First-principles data

## FeCoNi₄ (P2₁/m, No. 11)
r2SCAN results
net magnetic moment μ: 1.26 μB/atom

## Ni₃Rh₃S₈ (R-3m, No. 166)
r2SCAN results
net magnetic moment μ: 0.00 μB/atom

## Ca₂NiRhSi₂ (P-4m2, No. 115)
r2SCAN results
net magnetic moment μ: 0.12 μB/atom

## Y₂Sb (P4/nmm, No. 129)
r2SCAN+rVV10 results
net magnetic moment μ: 0.09 μB/atom

## ScTi2Fe3 (P4/mmm)
r2SCAN results
net magnetic moment μ: 0.46 μB/atom

## BaMn(PO₄)₂ (C2/m, No. 12)
r2SCAN+U results
net magnetic moment μ: 0.00 μB/atom

## LaMnF₅ (C2/c, No. 15)
r2SCAN+U results
net magnetic moment μ: 0.00 μB/atom

## Ba₄Cu₃SnO₉ (Pm-3n, No. 223)
r2SCAN results
net magnetic moment μ: 0.00 μB/atom